Computed values

We ran ωB97M-V//ωB97X-D3(BJ) on the gas-phase reaction HN(CH3)2 + cyclo[OSiH2OSiH2OSiH2OSiH2] → CH3N(CH3)SiH2OSiH2OSiH2OSiH2OH (second reactant: a molecular model of a siloxane ring of four Si; surface modeled: silica) (remark: not checked against measurements) and found that its enthalpy change from reactants to products at 298 K is 29.1 kJ/mol, its Gibbs free energy change for the reaction at 100 °C and 1 bar is 87.2 kJ/mol, its Gibbs free energy change for the reaction at 200 °C and 1 bar is 103.2 kJ/mol, its Gibbs free energy change for the reaction at 300 °C and 1 bar is 119.1 kJ/mol and its Gibbs free energy change for the reaction at 400 °C and 1 bar is 134.8 kJ/mol.
We ran PBE0-D3(BJ) on the gas-phase reaction Ge(dmamp)2 + HF → GeF(dmamp) + Hdmamp (dmamp: 1-dimethylamino-2-methyl-2-propoxo) (remark: not checked against measurements) and found that its reaction enthalpy change, ΔH_rxn (298 K) is -32.3 kJ/mol and its entropy of reaction at 298 K and 1 bar is 61 J/(mol K).
When the gas-phase reaction CHF3 → CF3 + H is calculated with ωB97M(2)//PBE0-D3(BJ) (remark: not checked against measurements), the molar enthalpy of reaction at 298 K is 445.4 kJ/mol.
When the gas-phase reaction Al(MeCp)Cl2 → AlCl2 + MeCp is calculated with ωB97M-V//PBE0-D3(BJ) (remark: not checked against measurements), the molar enthalpy of reaction at 298 K is 343.3 kJ/mol.